Computed values

Formula	System	Functional	Remark	TS bond length of the reacting H–Cl pair [Å]	TS bond length of the reacting W–O pair [Å]	TS bond length of the reacting O–H pair [Å]	TS bond length of the reacting W–Cl pair [Å]
a-SiO₂ slab with 4.1 surface OH per nm²	reaction O-H* + WCl5 → O-WCl4* + HCl at a full inhibitor layer of acetic acid (bound by AcOH + OH* → C2H3O2* + H2O; 3.4 per nm²), cell footprint 1.45 nm²	r2SCAN+rVV10	one patch of a glass that a learned potential made; the slab has a lower form	1.34	2.12	1.65	2.68